Calculated properties

La2HgS2Br4 (C2/m) (temperature: 300) was studied in Boltzmann equation in PET-MAD, on a structure that the potential relaxed and DFT didn't, where its mean lattice thermal conductivity at 300 K by the Boltzmann equation in a learned potential equals 1.22 W/(m K), its lattice thermal conductivity in its best direction at 300 K by the Boltzmann equation in a learned potential equals 1.66 W/(m K), its lattice thermal conductivity in its worst direction at 300 K by the Boltzmann equation in a learned potential equals 0.58 W/(m K), its ratio of the best direction's lattice thermal conductivity to the worst's at 300 K by the Boltzmann equation in a learned potential equals 2.86, its mean lattice thermal conductivity with one isotope of each element at 300 K by the Boltzmann equation in a learned potential equals 1.22 W/(m K) and its mean width of the phonons, as a share of their frequency, at 300 K by the Boltzmann equation in a learned potential equals 2.8 %.

M'-lutetium tantalate (temperature: 300) was studied in Boltzmann equation in PET-MAD, on a structure that the potential relaxed and DFT didn't, where its mean lattice thermal conductivity at 300 K by the Boltzmann equation in a learned potential equals 5.60 W/(m K), its lattice thermal conductivity in its best direction at 300 K by the Boltzmann equation in a learned potential equals 7.16 W/(m K), its lattice thermal conductivity in its worst direction at 300 K by the Boltzmann equation in a learned potential equals 3.35 W/(m K), its ratio of the best direction's lattice thermal conductivity to the worst's at 300 K by the Boltzmann equation in a learned potential equals 2.14, its mean lattice thermal conductivity with one isotope of each element at 300 K by the Boltzmann equation in a learned potential equals 5.60 W/(m K) and its mean width of the phonons, as a share of their frequency, at 300 K by the Boltzmann equation in a learned potential equals 2.2 %.

Within Boltzmann equation in PET-MAD, on a structure that the potential relaxed and DFT didn't, Sn<sub>2</sub>K<sub>2</sub>O<sub>3</sub> (I2<sub>1</sub>3) (temperature: 300) is found to have a mean lattice thermal conductivity at 300 K by the Boltzmann equation in a learned potential of 1.20 W/(m K), a lattice thermal conductivity in its best direction at 300 K by the Boltzmann equation in a learned potential of 1.20 W/(m K), a lattice thermal conductivity in its worst direction at 300 K by the Boltzmann equation in a learned potential of 1.20 W/(m K), a ratio of the best direction's lattice thermal conductivity to the worst's at 300 K by the Boltzmann equation in a learned potential of 1.00, a mean lattice thermal conductivity with one isotope of each element at 300 K by the Boltzmann equation in a learned potential of 1.20 W/(m K) and a mean width of the phonons, as a share of their frequency, at 300 K by the Boltzmann equation in a learned potential of 5.6 %.

LiK<sub>2</sub>SbTe<sub>3</sub> (P2<sub>1</sub>3) (temperature: 300) was studied in Boltzmann equation in PET-MAD, on a structure that the potential relaxed and DFT didn't, where its mean lattice thermal conductivity at 300 K by the Boltzmann equation in a learned potential equals 0.42 W/(m K), its lattice thermal conductivity in its best direction at 300 K by the Boltzmann equation in a learned potential equals 0.42 W/(m K), its lattice thermal conductivity in its worst direction at 300 K by the Boltzmann equation in a learned potential equals 0.42 W/(m K), its ratio of the best direction's lattice thermal conductivity to the worst's at 300 K by the Boltzmann equation in a learned potential equals 1.00, its mean lattice thermal conductivity with one isotope of each element at 300 K by the Boltzmann equation in a learned potential equals 0.43 W/(m K) and its mean width of the phonons, as a share of their frequency, at 300 K by the Boltzmann equation in a learned potential equals 5.2 %.

Be<sub>2</sub>CuCa<sub>2</sub>As<sub>3</sub> (P3m1) (temperature: 300) was studied in Boltzmann equation in PET-MAD, on a structure that the potential relaxed and DFT didn't, where its mean lattice thermal conductivity at 300 K by the Boltzmann equation in a learned potential equals 7.22 W/(m K), its lattice thermal conductivity in its best direction at 300 K by the Boltzmann equation in a learned potential equals 9.07 W/(m K), its lattice thermal conductivity in its worst direction at 300 K by the Boltzmann equation in a learned potential equals 3.52 W/(m K), its ratio of the best direction's lattice thermal conductivity to the worst's at 300 K by the Boltzmann equation in a learned potential equals 2.58, its mean lattice thermal conductivity with one isotope of each element at 300 K by the Boltzmann equation in a learned potential equals 7.30 W/(m K) and its mean width of the phonons, as a share of their frequency, at 300 K by the Boltzmann equation in a learned potential equals 1.2 %.

GaZnRh (Fdd2) (temperature: 300) was studied in Boltzmann equation in PET-MAD, on a structure that the potential relaxed and DFT didn't, where its mean lattice thermal conductivity at 300 K by the Boltzmann equation in a learned potential equals 4.12 W/(m K), its lattice thermal conductivity in its best direction at 300 K by the Boltzmann equation in a learned potential equals 4.28 W/(m K), its lattice thermal conductivity in its worst direction at 300 K by the Boltzmann equation in a learned potential equals 3.82 W/(m K), its ratio of the best direction's lattice thermal conductivity to the worst's at 300 K by the Boltzmann equation in a learned potential equals 1.12, its mean lattice thermal conductivity with one isotope of each element at 300 K by the Boltzmann equation in a learned potential equals 4.16 W/(m K) and its mean width of the phonons, as a share of their frequency, at 300 K by the Boltzmann equation in a learned potential equals 1.9 %.

ZnKSb (P6<sub>3</sub>/mmc) (temperature: 300) was studied in Boltzmann equation in PET-MAD (on a structure that the potential relaxed and DFT didn't), where its mean lattice thermal conductivity at 300 K by the Boltzmann equation in a learned potential equals 3.57 W/(m K).

Within Boltzmann equation in PET-MAD, on a structure that the potential relaxed and DFT didn't, calcium bromide chloride (CaBrCl) (P2<sub>1</sub>/c) (temperature: 300) is found to have a mean lattice thermal conductivity at 300 K by the Boltzmann equation in a learned potential of 1.29 W/(m K), a lattice thermal conductivity in its best direction at 300 K by the Boltzmann equation in a learned potential of 1.42 W/(m K), a lattice thermal conductivity in its worst direction at 300 K by the Boltzmann equation in a learned potential of 1.17 W/(m K), a ratio of the best direction's lattice thermal conductivity to the worst's at 300 K by the Boltzmann equation in a learned potential of 1.22, a mean lattice thermal conductivity with one isotope of each element at 300 K by the Boltzmann equation in a learned potential of 1.30 W/(m K) and a mean width of the phonons, as a share of their frequency, at 300 K by the Boltzmann equation in a learned potential of 4.2 %.